Simulation summary

Q: What does TASK give for an S vacancy near the interface of amorphous Al2O3 on monolayer MoS2 (1.5 Å into the monolayer MoS2 from interface 1, at a site bonded to 3 Mo) (remark: one site in one model; a broken-symmetry spin state; the same calculation in HSE06 missed its lab check)?
A: The effective correlation energy U (charge -1) is 0.61 eV.

Q: What does LAK on r2SCAN geometries give for a Ga atom (with a share of the trapped electrons; neighbours O at 1.84, 1.86 and 1.92 Å; nearest metal Ga at 2.42 Å; 2.21 Å from the defect) at an O vacancy (charge 0; the missing O was bonded to 3 Ga; nearest metals Ga at 1.7 Å, Ga at 2.2 Å, Ga at 2.2 Å, Ga at 3.4 Å and Ga at 3.5 Å) in amorphous InGaO_x (In/Ga = 1/5) (remark: such values missed their lab check; a learned potential made the glass; includes a lasting rearrangement of the glass)?
A: The quadrupole coupling C_Q of ⁷¹Ga is -27.8 MHz and the field-gradient asymmetry η is 0.41.

Q: What does DD-r2SCAN give for a vacancy of Al in rhombohedral LaAlO3 (R-3c) (net spin 0 μB at charge -1 and 1 μB at charge -2) (remark: one charge is never the lowest (negative U); from an extrapolated curve; such values missed their lab check)?
A: The relaxation energy (charge -1, from the geometry of charge -2) is 2.09 eV and the relaxation energy (charge -2, from the geometry of charge -1) is 5.21 eV.

Q: What does LAK on r2SCAN+rVV10 geometries give for hexagonal 2H-MoSe$_2$ (P63/mmc) with Mo sites 4.17% occupied by Sn (6.7×10²⁰ dopants/cm³) (bulk layered compound, periodic impurities in the neutral charge state, lattice vectors from r2SCAN+rVV10 before doping, SOC off) (remark: not checked against measurements; one dopant per cell can't show mixed charge states)?
A: The number of free carriers per dopant in the host's bands is 0.00.

Q: What does PBEsol give for the band of the scissor of SiH2 bonded to Cl and O (one mode per cell) at the reacting site after the step O-SiMe3* + SiH2Cl2 → O-SiH2Cl* + SiMe3Cl (earlier: SiMe3(NMe2) binds at O-H and loses NMe2 as HNMe2) on hydroxylated α-cristobalite SiO$_2$(101) (single silanols, 4.9 OH/nm²) (1.6 nm² surface cell) (remark: not checked against measurements; the product may have lower forms; rough, from few k-points)?
A: The infrared intensity (per cell, summed over both in-plane directions) is 19 km/mol.

Q: What does optB88-vdW//rev-vdW-DF2 give for the reaction Zr(N(CH3)2)3(Cp)* → Zr(CH3NCH2)(N(CH3)2)2(Cp)* + H* on Al-terminated D023-ZrAl3(110) (remark: this method puts whole depositions too far uphill)?
A: The reaction energy (each species adsorbed separately) is -0.60 eV.

Q: What does HSE06 give for Re on Ga's site in beta-Ga2O3 (C2/m) (charge +2, spin 1, on the Ga site with 6 O at a mean 2.00 Å, about C1 symmetry, nucleus: Ga with 6 O at 1.90 to 2.19 Å, 3.18 Å from the atom with the most spin) (remark: the isotropic part lacks core polarization)?
A: The principal ⁶⁹Ga hyperfine value (smallest in size) is 43.1 MHz, the principal ⁶⁹Ga hyperfine value (middle in size) is 43.3 MHz and the principal ⁶⁹Ga hyperfine value (largest in size) is 48.2 MHz.

Q: What does r2SCAN give for bulk diffusion of F in fcc Rh (remark: this method missed its lab check)?
A: The energy of the substitutional F above the most stable state of F there is 0.00 eV, the energy of the pair of substitutional F and a vacancy on Rh sites above the most stable state of F there is 0.72 eV and the energy of the interstitial F above the most stable state of F there is 1.42 eV.

Q: What does HISS give for a vacant O site near the interface of orthorhombic-phase HfO$_2$(100) on amorphous SiO$_2$ (5.8 Å into the orthorhombic HfO2 from interface 1, total charge 0, reaction: among the atoms of the O vacancy + H2, a step that breaks Hf-H and forms Hf-H and Hf-H) (remark: one path at one site in one model; not checked against measurements)?
A: The energy of the final state relative to the neutral site alone and H2 in the gas is -1.34 eV.

Task: estimate the r2SCAN result for a regular Ga atom (as a self-trapping site) near the interface of amorphous Al2O3 on amorphous InGa3Zn2O8 (1.1 Å into the amorphous InGa3Zn2O8 from interface 1, at a site bonded to 4 O) (remark: one site in one model; shallow levels aren't counted).
Answer: stable charge across the gap of amorphous InGa3Zn2O8 0.00 e

Q: What does r2SCAN give for cleavage on the (100) plane of HfO2 (Pca21) (polar orthorhombic structure, axes b < c < a, cut between atomic planes 0.17 Å apart, with O outermost on both sides) (remark: on a k-mesh that may miss the band edges)?
A: The theoretical band gap (at a rigid opening of 0.15 Å) is 4.86 eV, the theoretical band gap (at a rigid opening of 0.3 Å) is 4.50 eV, the theoretical band gap (at a rigid opening of 0.45 Å) is 4.22 eV, the theoretical band gap (at a rigid opening of 0.49 Å) is 4.17 eV, the theoretical band gap (at a rigid opening of 0.6 Å) is 4.04 eV and the theoretical band gap (at a rigid opening of 0.8 Å) is 3.93 eV.

Q: What does DD-RSH-CAM give for zinc-site silver in cubic ZnS (remark: a charge may not be stable; a lower state may be missing; a further charge may be stable; this method missed its lab check)?
A: The highest stable charge is 1 e and the lowest stable charge is -1 e.